When orthorhombic Sn2AlPtBa (Imm2) is calculated with r²SCAN+SOC, the electronic density of states near the Fermi level (within about 0.2 eV) is 0.305 states/eV per atom.